Compound; Symmetry; System; Theory; Remark; Result
Si3N4(0001) (β phase, NH2: 6.0 nm⁻², NH: 6.0 nm⁻²); -; "I atom (in HfI3; bonded to Hf; accepting an H bond from N; one of 3 alike) of the adsorbed product of the step N-H* + HfI4 → N-HfI3* + HI, at a coverage of 0.67/nm²"; r2SCAN+rVV10; the product may have lower forms; "bond length I-Hf 2.90 Å; hydrogen-bond length from H to its acceptor (accepted from N) 2.84 Å; height above the adsorbate-free surface's top heavy atom 2.4 Å"
tetragonal GeSi3; P-4m2; H dopant on a Ge site (H_Ge), alloy with ordered site occupancies, growth conditions best suited to forming the defect, μ_H − μ_H(elemental) = -0.71 eV, μ_Ge − μ_Ge(elemental) = 0 eV; r2SCAN with HSE06 band edges; not checked against measurements; "formation energy with Fermi level at valence band top (charge 0) 3.92 eV; formation energy with Fermi level at valence band top (charge -1) 4.66 eV; formation energy with Fermi level in mid gap 3.92 eV"